Within ωB97M-V without VV10//ωB97X-D3(BJ), gaseous CH2FO (name: fluoromethoxy radical) (remark: not checked against measurements) is found to have a mean static electronic polarizability of 3.13 Å³.

Ir on Si's site in alpha-quartz SiO2 (space group P3221) (in its lowest form at each charge) was studied in DD-r2SCAN (remark: not checked against measurements), where its transition level above valence band (0/-1) equals 5.93 eV, its pressure coefficient of the transition level's height above the valence band (0/-1) equals -143 meV/GPa and its pressure coefficient of the transition level's depth below the conduction band (0/-1) equals 272 meV/GPa.

gaseous SiMe(OMe)3 (name: trimethoxy(methyl)silane) was studied in binary-encounter-Bethe (BEB) theory on Hartree-Fock orbitals with an ωB97M-V threshold (remark: not checked against measurements), where its total electron-impact ionization cross section at 12 eV equals 0.169 Å², its total electron-impact ionization cross section at 15 eV equals 1.22 Å², its total electron-impact ionization cross section at 20 eV equals 4.58 Å², its total electron-impact ionization cross section at 30 eV equals 10.5 Å², its total electron-impact ionization cross section at 50 eV equals 16.0 Å² and its total electron-impact ionization cross section at 70 eV equals 17.6 Å².

An N atom (bonded to 3 F, and to Ir of the surface) of intact adsorbed NF3 on Ir(111), with a quarter layer of O in fcc hollows (2×2) (coverage 0.98 per nm²) was studied in RPBE ΔSCF on r2SCAN+rVV10 geometries (remark: not checked against measurements; at best metastable, as a reacted form is lower), where its core-level N 1s binding-energy shift (relative to N bonded to 3 F in gaseous NF3, after adding the adsorbate-free surface's work function) equals -3.48 eV.

the gas-phase dissociation RuMe → Ru + CH3 was studied in B2GP-PLYP-D3(BJ)//ωB97X-D3(BJ) (remark: not checked against measurements; an atom's spin-orbit lowering may be too small), where its bond dissociation energy at 0 K equals 2.22 eV.

The complex formed by interstitial hydrogen and interstitial hydrogen in h-BN (space group P63/mmc) (at the measured lattice, charge +1, spin 1/2, about Cs symmetry, nucleus: N with 3 B at 1.46 Å, 1.86 Å from the atom with the most spin) was studied in HSE06 (remark: this charge is never the stable one), where its net p spin on the atom (in its PAW sphere) equals 0.104 electrons.

An O atom (bonded to 1 In, 1 Ga and 1 Zn at 1.86 to 2.09 Å) in amorphous InGaZnO4 of low density (4.75 g/cm³) (defect-free, quenched sample 5) was studied in r2SCAN with semicore states (remark: such values missed their lab check; a learned potential made the glass), where its quadrupole coupling C_Q of ¹⁷O equals 5.49 MHz.

Within r²SCAN, an In atom (bonded to 5 O; 3.25 Å from the defect) at interstitial H (charge -1; as a hydroxyl; nearest metals Ga at 2.4 Å, In at 2.6 Å, Zn at 2.7 Å, In at 2.7 Å and In at 2.9 Å) in amorphous In-Ga-Zn oxide (In:Ga:Zn = 3:1:2) (remark: not checked against measurements; a learned potential made the glass; metals trap two of the electrons, and in HSE06 such forms are almost never as stable as charge +1; includes a lasting rearrangement of the glass; without the cell's charged background, about 0.2 eV higher per unit of positive charge; with the core hole its sign may differ) is found to have an initial-state In 1s binding-energy shift (relative to its element's mean in the defect-free film) of 0.28 eV and an initial-state In 1s binding-energy shift (relative to the same atom without the defect) of -0.05 eV.

An O atom (bonded to 4 Zn; 2.87 Å from the defect) at an O vacancy holding two H (charge 0; as two H on metals; the missing O was bonded to 2 Ga and 2 Zn; nearest metals Ga at 1.9 Å, Zn at 2.3 Å, Zn at 2.7 Å, Zn at 3.0 Å and Ga at 3.0 Å) in amorphous Ga-Zn-O with Ga:Zn = 1:1 was studied in HSE06 on r2SCAN geometries (remark: such values missed their lab check; a learned potential made the glass; the sign means little, as η is near 1), where its quadrupole coupling C_Q of ¹⁷O equals -1.36 MHz.

Within r2SCAN+rVV10, the etch step *NH + HBr(g) → Br (on 1 Ga) + *NH-H (HBr splitting its H-Br bond; once the site has reacted with 1 HBr) on bare (10-10) surface of GaN (supercell cross-section 0.99 nm²) (remark: charges from the smooth valence density) is found to have a total Bader charge of the atoms that came from the gas (at the transition state) of -0.02 e and a total Bader charge of the atoms that came from the gas (with the products adsorbed) of -0.09 e.

An O atom (bonded to C and Ti, and to Al of the surface; one of 3 alike) of intact adsorbed Ti(OMe)4 on bare NiAl(110) surface (surface coverage 1.08 nm⁻²) was studied in r2SCAN ΔSCF on r2SCAN+rVV10 geometries (remark: not checked against measurements), where its core-level O 1s binding-energy shift (relative to O bonded to C and Ti in gaseous Ti(OMe)4, after adding the adsorbate-free surface's work function) equals -0.25 eV, its initial-state part of the O 1s shift (relative to O bonded to C and Ti in gaseous Ti(OMe)4, after adding the adsorbate-free surface's work function) equals 1.81 eV and its final-state (screening) part of the O 1s shift (relative to O bonded to C and Ti in gaseous Ti(OMe)4, after adding the adsorbate-free surface's work function) equals -2.06 eV.

Within ωB97X-D3(BJ), gaseous PO2H⁺ (doublet, cation of: hydridodioxophosphorus) is found to have a shortest P-O distance (center to ligand) of 1.431 Å, a longest P-O distance (center to ligand) of 1.562 Å, a P-H distance of 1.411 Å, a smallest H-P-O angle of 106 degrees, a largest H-P-O angle of 129 degrees and a O-P-O angle of 125 degrees.

The reaction NH3(g) → N(surface) + 3/2 H2(g) on clean Cu(110) surface after uptake of 1.4 N atoms/nm² (0.72 nm^2 surface supercell) was studied in rev-vdW-DF2//r2SCAN+rVV10 (remark: r2SCAN+rVV10 missed its lab check), where its mean reaction energy (from zero up to this coverage) equals 1.76 eV.

Within LDA, monoclinic (P21/c) ZrO2 with Sn on 18.8% of the cation sites (stress-free, one quasi-random Zr26Sn6O64 cell) (remark: not checked against measurements) is found to have a shortest edge of the pseudocubic cell of 5.089 Å, a middle edge of the pseudocubic cell of 5.152 Å and a longest edge of the pseudocubic cell of 5.271 Å.

an isolated pair of neutral Br and Pb atoms (lowest electronic state found, head-on collision, by centre-of-mass energy) was studied in scalar-relativistic PBE0 (remark: not checked against measurements; lacks spin-orbit coupling, which matters here), where its distance of closest approach (at 1 eV) equals 1.982 Å, its distance of closest approach (at 3 eV) equals 1.902 Å, its distance of closest approach (at 10 eV) equals 1.732 Å, its distance of closest approach (at 30 eV) equals 1.504 Å and its distance of closest approach (at 100 eV) equals 1.215 Å.

Within r2SCAN+rVV10, a top Zr atom (originally bonded to already come out onto the surface, 6.4 Å from its site, and has 6 F) carrying 1 NH3 on fluorinated monoclinic ZrO2(-111), with 18.0 F per nm² (in a rebuilt form of the surface, 1.33 nm² cell) (remark: includes a rearrangement of the surface; the surface has many rebuilt forms, and lower ones may exist; the surface is metastable, as it has a lower form) is found to have a Bader charge of the Zr atom of 2.79 e, a total Bader charge of the ligands of 0.15 e, an outward displacement of the Zr atom of -1.43 Å, a length of the Zr atom's shortest bond to the surface of 2.06 Å and a number of the Zr atom's remaining bonds to the surface of 5.